First-principles data

With scalar-relativistic r2SCAN, we obtain for the aluminum–gallium neutral-atom pair in isolation (lowest-lying state found, measured from the free-atom dissociation limit) (remark: not checked against measurements) an interaction potential at an internuclear distance of 1.1 Å of 41.42 eV, an interaction potential at an internuclear distance of 1.2 Å of 27.93 eV, an interaction potential at an internuclear distance of 1.3 Å of 18.97 eV, an interaction potential at an internuclear distance of 1.4 Å of 12.75 eV, an interaction potential at an internuclear distance of 1.5 Å of 8.323 eV and an interaction potential at an internuclear distance of 1.6 Å of 5.141 eV.

Calculations on a Sc(Te) center in α-TeO2 with r²SCAN (remark: this charge state isn't settled) yield a minimum Sc–O interatomic distance in charge state +2 of 2.08 Å, a Δr(Sc) from the lattice site, q = +2 of 0.74 Å, a minimum Sc–O interatomic distance in charge state -1 of 1.94 Å and a Δr(Sc) from the lattice site, q = -1 of 0.10 Å.

Calculations on an O vacancy in amorphous In-Ga-Zn oxide (In:Ga:Zn = 1:1:2) (162-atom sample no. 7, Fermi level at the conduction band minimum, against ½O2) with HSE06 (relaxed in HSE06) (remark: a learned potential made the glass; not checked against measurements; corrected for the glass's own relaxation) yield a formation plus migration energy for long-range diffusion, from the lowest-energy site, charge state +2 of 3.95 eV.

Calculations on O vacancy with added N near the amorphous SiO2/amorphous InGaZnO4 interface (z = 6.4 Å into amorphous InGaZnO4, with z = 0 at interface 1) with HISS (remark: one site in one model; the glass itself may hold the carrier; includes a wider rearrangement of the stack; an unsure charge correction; the same calculation in HSE06 missed its lab check) yield an Et − Ev (+4/-1), a-InGaZnO4 of 2.74 eV.

Calculations on the breaking of the Si-O bond in SiF3-OB(OH)3⁻ (a model cluster for borosilicate glass) by OH⁻ in aqueous solution (3 additional explicit water molecules, 1 M etchant, associative mechanism) with ωB97M-V/SMD//B3LYP-D4 (remark: this method missed its lab check; continuum solvation is poor at so high a charge) yield a gas-phase electronic term ΔE‡_gas of the Gibbs energy of activation at 25 °C of 100.8 kJ mol⁻¹, a continuum solvation term of the activation Gibbs energy ΔG‡ at 25 °C of -32.7 kJ mol⁻¹, a contribution of the zero-point energy change to the free energy of activation at 25 °C of -12.0 kJ mol⁻¹, a thermal enthalpy contribution to ΔG‡ at 25 °C of -3.9 kJ mol⁻¹ and an entropic component of the activation free energy (−TΔS, 25 °C) of 9.5 kJ mol⁻¹.

With rev-vdW-DF2, we obtain for the reaction Pt(CH3)2* + O* → Pt(CH2)(CH3)* + OH* on Pt(111) (remark: this method puts whole depositions too far uphill) a reaction energy for separately adsorbed reactants and products of -0.31 eV.

With LAK + Boltzmann transport with a constant mean free path, we obtain for V2IrB2 in Pnnm (r2SCAN structure, axes c < a < b) (remark: the same calculation in r2SCAN missed its lab check; so anisotropic that a polycrystal's value can lie far from the mean) a single-band carrier concentration at 295 K from the absolute value of the mean RH of 8.80 ×10²² cm⁻³ and a μH/λ at 295 K (mean free path λ in nm) of 0.525 cm²/Vs.

Calculations on the argon–thallium neutral-atom pair in isolation (lowest state identified, atoms colliding head-on, vs. initial relative kinetic energy) with scalar-relativistic LDA (remark: not checked against measurements; lacks spin-orbit coupling, which matters here) yield a minimum approach distance at an energy of 1 eV of 2.332 Å, a minimum approach distance at an energy of 3 eV of 2.069 Å, a minimum approach distance at an energy of 10 eV of 1.748 Å, a minimum approach distance at an energy of 30 eV of 1.449 Å and a minimum approach distance at an energy of 100 eV of 1.131 Å.

With r²SCAN, we obtain for a Ga atom (bonded to 4 O; 2.07 Å from the defect) at an O vacancy (charge +2; the missing O was bonded to 3 In and 1 Ga; nearest metals Ga at 2.1 Å, In at 2.5 Å, In at 2.5 Å, In at 2.6 Å and Zn at 2.8 Å) in amorphous phase of In-Ga-Zn-O with 4:1:1 cation stoichiometry (remark: not checked against measurements; a learned potential made the glass; without the cell's charged background, about 0.2 eV higher per unit of positive charge; with the core hole its sign may differ) an initial-state Ga 1s core-level binding energy shift relative to the Ga average in the defect-free film of 0.23 eV and a Ga 1s binding energy shift in the initial-state approximation, relative to the same atom without the defect of 0.24 eV.

Calculations on an extra Ir atom in fluorosilicate glass (SiOF) with 7% F (charge state -1, ground-state site in each structural model, averaged over models) with r²SCAN (remark: this method missed its lab check; the glass is a bond-switching model) yield a nearest-neighbor distance of Ir of 1.97 Å.

With ωB97M-V//r2SCAN+rVV10, we obtain for the reaction C6H4N3* + H* → benzotriazole at a full inhibitor layer of benzotriazole (bound by benzotriazole + NH2* → C6H4N3* + NH3; 3.4 per nm²) on a-Si3N4 slab terminated by NH2 (4.3 nm⁻²) and NH (4.3 nm⁻²) (lateral cell area: 1.16 nm²) (remark: r2SCAN+rVV10 missed its lab check on layers' densities and losses; its edge-sharing tetrahedra may be unusually reactive; one patch of a glass that a learned potential made; the products lie above the transition state; the saddle may be that of another motion; the slab has a lower form) a barrier height of 3.17 eV and a highest barrier measured from an on-path minimum of 3.41 eV.

Calculations on an In atom (bonded to 6 O at 2.06 to 2.36 Å) in low-density amorphous InGaZnO4 (4.75 g/cm³) (pristine, quenched model 3) with LAK on r2SCAN geometries (remark: such values missed their lab check, which had only other elements; a learned potential made the glass) yield a ¹¹⁵In quadrupole coupling C_Q (eQV_zz/h) of -199 MHz.

Calculations on O⁻ formation from gaseous RuO2F by electron-induced ion-pair dissociation, leaving RuOF⁺ with r2SCAN-D4//ωB97X-D3(BJ) (remark: not checked against measurements) yield a thermodynamic threshold energy at 0 K of 13.08 eV.

Calculations on Ag_5 cluster on the bare buckled-dimer Ge(100) surface in its p(2×2) cell (most stable structure located, not reacted with the substrate) with r2SCAN+rVV10 (remark: this method missed its lab check; may include a change of the surface itself; an atom lies within the surface) yield a binding energy of one atom to the rest of the adsorbed cluster, relative to an isolated adatom (positive if bound) of 0.44 eV.

With HSE06 on r2SCAN+rVV10 geometries, we obtain for a freestanding (011)-oriented Hf0.5Zr0.5O2 thin film 7 cation layers thick, cut from the ferroelectric orthorhombic Pca2_1 phase (bare faces, alternately stacked Hf and Zr planes, polar direction parallel to c) (remark: not checked against measurements; includes the effect of the field from its faces' net charge; it may have no barrier to the lower form; only metastable) a surface excess energy per unit area relative to the parent crystal, averaged over both sides of 1.648 J/m^2 and an energy above the bulk monoclinic (P21/c) polymorph of 617.4 meV per cation.

Calculations on wurtzite GaN with Sc on 33.3% of the cation sites, with the dopants filling adjacent basal planes in turn (stress-free, Ga32Sc16N48 cell) with r2SCAN+rVV10 yield a volume/cation of 24.58 Å3, a c-to-a ratio of 1.610 and a mean wurtzite u value of 0.3803.

Calculations on the gas-phase dissociative ionization e⁻ + TaF5(thf) → TaF5 + THF⁺ + 2 e⁻ (thf: tetrahydrofuran) with ωB97M-V//ωB97X-D3(BJ) (remark: not checked against measurements) yield a thermodynamic threshold energy at 0 K of 10.56 eV.

With r2SCAN + Boltzmann transport with a constant mean free path, we obtain for Pt5SiSb in No. 123 (crystal structure from r2SCAN) (remark: not checked against measurements) a transverse orbital magnetoresistance Δρ/ρ at Bλ = 100 T nm (averaged over three axes) of 1.2 %, a transverse orbital magnetoresistance Δρ/ρ at Bλ = 1000 T nm (averaged over three axes) of 34 %, an orbital Δρ∥/ρ0 averaged over three axes at Bℓ = 100 T·nm of 0.46 % and an orbital Δρ∥/ρ0 averaged over three axes at Bℓ = 1000 T·nm of 13 %.

With r2SCAN+rVV10//rev-vdW-DF2, we obtain for the C(CC)CCHCCHCH ring adsorbed on Ru(10-11) (remark: the same calculation in rev-vdW-DF2 missed its lab check) a formation energy (reference species: CH4(g), H2(g)) of 9.02 eV.

Calculations on t-phase Hf0.5Zr0.5O2 (space group P42/nmc) (-3% biaxial strain relative to the polar phase's (101) plane, lowest-energy orientation for this phase, one Hf16Zr16O64 SQS cell) with r2SCAN+rVV10 (remark: this method missed its lab check; functionals disagree widely) yield a tr(ε^S)/3 (static, relative) of 37.1, a static permittivity normal to the film at fixed strain, with its fourfold axis at about 45° to the film's normal of 42.1, a minimum principal static dielectric constant (clamped, constant strain) of 16.7, a second-largest principal static permittivity at constant strain of 37.7 and a highest principal component of the static clamped-strain permittivity of 56.9.

Calculations on the reaction Cu(CH3NC(CH3)NCH2)* → Cu* + CH3NC(CH3)NCH2* on Al-terminated θ-CuAl2(001) with harmonic transition-state theory on RPBE//rev-vdW-DF2 (remark: no saddle, as the path falls straight to the products) yield a log₁₀ of the forward rate constant kf (s⁻¹) at 200 °C of 7.2, a log₁₀ of the forward rate constant kf (s⁻¹) at 300 °C of 8.0 and a log₁₀ of the forward rate constant kf (s⁻¹) at 400 °C of 8.6.

With GGA-PBEsol, we obtain for polar orthorhombic (Pca21) ZrO2 with Al on 6.25% of the cation sites and Ta on 6.25% of the cation sites (Zr28Al2Ta2O64 SQS (one configuration), (001) film, in-plane strain 0% biaxial, single domain, long axis labelled 1, polarization axis labelled 3 with its sense taken from the fluorite parent) (remark: not checked against measurements) an e33 of -1.67 C m⁻², an e31 of -2.23 C m⁻², an e32 of -2.01 C m⁻², an e15 of -0.36 C m⁻² and an e24 of 0.86 C m⁻².

Calculations on a Si atom (bonded to 3 Cl and Si; one of 2 alike) of intact adsorbed Si2Cl6 on O-covered Ir(111) (0.25 ML, fcc sites, 2×2) (θ = 0.98 nm⁻²) with PBEsol ΔSCF on r2SCAN+rVV10 geometries (remark: not checked against measurements; at best metastable, as a reacted form is lower) yield an EB(Si 2p3/2) + Φ(adsorbate-free surface) − EB(Si 2p3/2, Si bonded to 3 Cl and Si in Si2Cl6 gas) of -0.96 eV.

Calculations on O on N's site in wurtzite GaN in P63mc (charge +1, no free-carrier scattering, 1e20 defects/cm³, averaged over directions) with HSE06 (partly with r2SCAN force constants) + T-matrix and Boltzmann transport (remark: the same calculation in r2SCAN missed its lab check on dopants that give free carriers; the defect's scattering is probably a little low) yield a phonon thermal conductivity at 300 K with defect-induced force-constant changes but no mass difference of 194 W/mK.